Bi at the Σ11 (332)[1-10] symmetric tilt grain boundary in fcc Cu, most stable site, one solute atom per 1.20 nm² | r2SCAN | distance from the Bi solute to the nearest Cu atom 2.65 Å | Bader charge of the Bi solute 0.16 e | V_Vor(Bi solute) 15.1 Å³